First-principles data

Task: estimate the r2SCAN+U result for AgMnVO4 (Pnma).
Answer: volume 13 Å³/atom